Simulation summary

| Formula | Space group | Method | Calculated band gap [eV] |
|---|---|---|---|
| Cs2PaI4Br2 | C2/m | HSE06 | 3.26 |
| KNa2NbBr8 | P-1 | r2SCAN+rVV10 | 1.03 |
| tetragonal LiRuAs | P4/nmm | HSE06 | 0.00 |
| trigonal SrGeRuO6 | P-31c | HSE06 | 1.71 |
| orthorhombic Rb4BrCl3 | Cmmm | HSE06 | 5.89 |
| NaPaAs2 | R-3m | HSE06 | 1.78 |
| monoclinic C14H10CoN6O4 | Cc | r2SCAN+rVV10 | 1.71 |
| tetragonal Ni7InGe2 | I4/mmm | r2SCAN | 0.00 |
| C11H11N3O2S | P-1 | HSE06 | 4.24 |
| tetragonal Rb2CaTa2O7 | I4/mmm | HSE06 | 3.59 |
| Y3OsO7 | C2221 | HSE06 | 2.32 |
| Cs3K2InCl6 | C2/m | HSE06 | 4.10 |